With r2SCAN meta-GGA, we obtain for diopside (CaMgSi2O6) (C2/c) an electron Frohlich coupling of 2.15, an electron polaron binding of 164 meV, an electron polaron mass of 0.70 m_e, a hole Frohlich coupling of 6.51 and a mean longitudinal polar phonon of 74 meV.

With r2SCAN with spin–orbit coupling, we obtain for holes in delafossite TaCuN2 (remark: The undoped crystal's own electrons and holes change the coefficient by 10 μV/K or more up to 10¹⁸ per cm³ at 600 K and up to 10¹⁹ at 900 K, and the second set's often at heavier doping and lower temperature too. Those values hang on the gap, and on giving electrons and holes the same relaxation time. r2SCAN usually makes a gap too narrow. HSE06 gives these bands a gap of 1.45 eV) a Seebeck coefficient at 600 K (doping 1e+18 per cm³) of 508 μV/K, a Seebeck coefficient at 600 K (doping 1e+19 per cm³) of 330 μV/K, a Seebeck coefficient at 600 K (doping 1e+20 per cm³) of 203 μV/K and a Seebeck coefficient at 600 K (doping 1e+21 per cm³) of 142 μV/K.

Calculations on InCuY2S4 (Cmcm) with r2SCAN meta-GGA yield a highest phonon frequency of 341 cm-1, a highest longitudinal phonon frequency at gamma of 341 cm-1, a mean phonon frequency of 169 cm-1, a Debye temperature of the mean phonon frequency of 324 K, a widest phonon gap of 23 cm-1 and a zero point energy of 31.4 meV/atom.

Calculations on BaGa2GeS6 (P1) with r2SCAN meta-GGA (remark: without LO-TO splitting) yield a highest zone-center phonon frequency of 405 cm⁻¹.

Calculations on electron carriers in Al3CuAs2Se2 (P-4m2) with r2SCAN with spin–orbit coupling yield a Seebeck coefficient at 300 K (doping 1e+18 per cm³) of -494 μV/K, a Seebeck coefficient at 300 K (doping 1e+19 per cm³) of -299 μV/K, a Seebeck coefficient at 300 K (doping 1e+20 per cm³) of -125 μV/K and a Seebeck coefficient at 300 K (doping 1e+21 per cm³) of -33 μV/K.

Calculations on Eu2H3Cl (P-3m1) with r2SCAN meta-GGA yield a rms displacement at 298 K (Eu, c) of 0.097 Å, a rms displacement at 298 K (Eu, perpendicular to c) of 0.099 Å, a rms displacement at 298 K (H, c) of 0.175 Å, a rms displacement at 298 K (H, perpendicular to c) of 0.163 Å, a rms displacement at 298 K (Cl, c) of 0.100 Å and a rms displacement at 298 K (Cl, perpendicular to c) of 0.121 Å.

With HSE06 with spin–orbit coupling, we obtain for Zn2SrN2 (P-3m1) a undoped Seebeck coefficient with scattering by density of states (900 K) of -912 μV/K.

With r2SCAN meta-GGA, we obtain for beta-Sn (I41/amd) a thermal expansion at 300 K (a) of 11.5 ppm/K, a thermal expansion at 300 K (b) of 11.5 ppm/K and a thermal expansion at 300 K (c) of 41.0 ppm/K. Experimentally, it has a linear thermal expansion coefficient of 15.5 10⁻⁶/K (in the basal plane, 298 K) and a linear thermal expansion coefficient of 30.5 10⁻⁶/K (β, single crystal, along c, 293 K).

With r2SCAN meta-GGA, we obtain for Ag6V2O5(AsO4)2 (C2/c) an isochoric specific heat at 298 K of 0.409 J/(g K).

With r2SCAN meta-GGA, we obtain for HgAg2SiO4 (Fmm2) (remark: has imaginary modes; may be too low, without LO-TO splitting) a highest phonon frequency of 918 cm-1.

Calculations on La2GeI2 (P-3m1) with r2SCAN+rVV10 yield an isochoric specific heat at 298 K of 0.202 J/(g K).

With r2SCAN+rVV10, we obtain for BaSrSiS4 (P21/m) a volume of 25.4 Å³ per atom.